Q: What does r2SCAN molecular dynamics give for one impact of a neutral 14.3 eV Xe atom on clean (111) surface of platinum (polar angle of incidence 45°, impact parameters of 0.97 Å and 1.34 Å with respect to two first-layer Pt atoms, surface temperature 0 K, evaluated when the force on the projectile peaks) (remark: one trajectory, not a mean)?
A: The force F exerted on the projectile is 22.4 eV/Å, the instantaneous distance of the projectile from the nearest platinum atom is 2.00 angstrom, the depth of the incident particle beneath the highest host atom (negative when above) is -1.57 angstrom and the kinetic energy of the projectile is 6.00 eV.

Q: What does r2SCAN molecular dynamics give for one impact of a neutral 15 eV He atom on clean (100) surface of tungsten (incident along the normal, on a line that passes 0.55 Å from W at the top and 1.49 Å from W 1.5 Å below the top, slab at 0 K, at the moment of the greatest force on the projectile) (remark: one trajectory, not a mean)?
A: The force F exerted on the projectile is 54.3 eV/Å, the instantaneous distance of the projectile from the nearest tungsten atom is 1.14 angstrom, the depth of the incident particle beneath the highest host atom (negative when above) is -0.92 angstrom and the kinetic energy of the projectile is 2.98 eV.